Simulation summary

a learned potential (on structures that it relaxed and DFT didn't) predicts that Sc3VO6 (Ia-3, cubic) (ion: H, by: interstitial, directions: 1) has a ML-potential diffusion barrier for interstitial hydrogen along the most favourable path of 0.932 eV.